| formula | symmetry | functional | result | experiment |
|---|---|---|---|---|
| Ni3In2Sb | P-6m2 | r2SCAN | density ρ 8.56 g/cc; cohesive energy Ec 3.79 eV atom⁻¹; DOS at the Fermi level 0.355 per eV per atom | - |
| Pb35Bi2Ti11O72 | Pm | r2SCAN+rVV10 | density ρ 8.43 g/cc; cohesive energy Ec 4.81 eV atom⁻¹ | - |
| KSrPtIrO6 | P21/m | r2SCAN | density ρ 6.77 g/cc; energy relative to competing phases 86 meV atom⁻¹; cohesive energy Ec 4.64 eV atom⁻¹ | - |
| KTaN₂ | I-42d, tetragonal | r2SCAN | density ρ 5.61 g/cc; energy relative to competing phases 7 meV atom⁻¹; cohesive energy Ec 5.71 eV atom⁻¹ | - |
| Pt3Si | Pnma | r2SCAN | density ρ 17.17 g/cc; energy relative to competing phases 72 meV atom⁻¹; cohesive energy Ec 5.94 eV atom⁻¹; DOS at the Fermi level 0.23 per eV per atom | density = 17.19 g/cm³ (β, CFe3 type) |
| Ta₇Sb₂Se | Pmm2, orthorhombic | r2SCAN | density ρ 13.58 g/cc; energy relative to competing phases 156 meV atom⁻¹; cohesive energy Ec 6.46 eV atom⁻¹; DOS at the Fermi level 0.54 per eV per atom | - |
| Ti₃Re₂NiCu₃ | I4mm, tetragonal | r2SCAN | density ρ 10.41 g/cc; energy relative to competing phases 92 meV atom⁻¹; cohesive energy Ec 5.25 eV atom⁻¹; DOS at the Fermi level 0.70 per eV per atom | - |
| Gd₈Ta₇ReO₃₂ | C2, monoclinic | r2SCAN | density ρ 8.85 g/cc; energy relative to competing phases 9 meV atom⁻¹; cohesive energy Ec 7.27 eV atom⁻¹ | - |
| Ti₃Cd₂B₄ | Immm, orthorhombic | r2SCAN | density ρ 6.25 g/cc; cohesive energy Ec 5.23 eV atom⁻¹; DOS at the Fermi level 0.299 per eV per atom | - |
| MoSiO₅ | P4/n, tetragonal | r2SCAN+U+rVV10 | density ρ 4.12 g/cc; energy relative to competing phases 28 meV atom⁻¹ | - |
| CaTh(AsO4)(PO4) | I-4m2 | r2SCAN | density ρ 5.20 g/cc; energy relative to competing phases -14 meV atom⁻¹; cohesive energy Ec 5.97 eV atom⁻¹ | - |
| YCuF₄ | I4₁/a, tetragonal | r2SCAN | density ρ 4.81 g/cc; energy relative to competing phases 151 meV atom⁻¹; cohesive energy Ec 5.20 eV atom⁻¹ | - |
| MgTi2N3 | C2/m | r2SCAN | density ρ 4.68 g/cc; energy relative to competing phases -1 meV atom⁻¹; cohesive energy Ec 5.94 eV atom⁻¹; DOS at the Fermi level 0.29 per eV per atom | - |
| BiMg2VO6 | Cmcm | r2SCAN | density ρ 5.07 g/cc; energy relative to competing phases 6 meV atom⁻¹; cohesive energy Ec 5.22 eV atom⁻¹ | density = 5.093 g/cm³ (single crystal, calculated from X-ray cell, single-crystal X-ray diffraction) |
| Ga₃Al₅O₁₂ | C2/m, monoclinic | r2SCAN | density ρ 4.64 g/cc; energy relative to competing phases 19 meV atom⁻¹; cohesive energy Ec 5.86 eV atom⁻¹ | - |
| BiZr₃₁O₆₄ | Cm, monoclinic | r2SCAN | density ρ 6.17 g/cc; energy relative to competing phases 33 meV atom⁻¹; cohesive energy Ec 7.38 eV atom⁻¹ | - |
| Ba₄CaLaFe₆O₁₆ | P4/mmm, tetragonal | r2SCAN+U | density ρ 5.95 g/cc; energy relative to competing phases 13 meV atom⁻¹; DOS at the Fermi level 0.20 per eV per atom | - |
| TaSbO₄ | P-1, triclinic | r2SCAN | density ρ 7.33 g/cc; energy relative to competing phases 46 meV atom⁻¹; cohesive energy Ec 6.02 eV atom⁻¹ | TaSbO4 (stibiotantalite, Pna21): density = 7.5 g/cm³ (single crystal, specific gravity) |
| SbB₃N₃F₃ | P2₁, monoclinic | r2SCAN+rVV10 | density ρ 3.39 g/cc; energy relative to competing phases 33 meV atom⁻¹; cohesive energy Ec 5.66 eV atom⁻¹ | - |
| Na₂Zn₇Sn₂As₈ | P-4m2, tetragonal | r2SCAN+rVV10 | density ρ 5.33 g/cc; energy relative to competing phases 15 meV atom⁻¹; cohesive energy Ec 2.71 eV atom⁻¹ | - |
| Ti₂Hg₂N | P-3m1, trigonal | r2SCAN | density ρ 10.77 g/cc; energy relative to competing phases 30 meV atom⁻¹; cohesive energy Ec 3.90 eV atom⁻¹; DOS at the Fermi level 0.47 per eV per atom | - |
| TiW2O6 | P21/c | r2SCAN | density ρ 8.77 g/cc; energy relative to competing phases 46 meV atom⁻¹; cohesive energy Ec 6.65 eV atom⁻¹ | - |
| Nb₃MoPdHg₃C₂ | P-3m1, trigonal | r2SCAN | density ρ 11.44 g/cc; energy relative to competing phases 136 meV atom⁻¹; cohesive energy Ec 4.82 eV atom⁻¹; DOS at the Fermi level 0.47 per eV per atom | - |
| Ta₂WO₃ | P4/mmm, tetragonal | r2SCAN | density ρ 13.49 g/cc; cohesive energy Ec 7.23 eV atom⁻¹; DOS at the Fermi level 0.477 per eV per atom | - |